| compound | space group | system | theory | remark | isotropic ¹⁷⁷Hf hyperfine coupling a [MHz] | axial ¹⁷⁷Hf hyperfine coupling b (A∥ = a + 2b) [MHz] |
|---|---|---|---|---|---|---|
| monoclinic HfO2 | P21/c | Ba on Hf's site next to Ba on Hf's site, charge -1, spin 1/2, about C1 symmetry, nucleus: Hf with 7 O at 2.07 to 2.32 Å, 3.79 Å from the atom with the most spin | PBEsol on HSE06 geometries | this charge is never the stable one; the isotropic part lacks core polarization | 9.29 | 4.42 |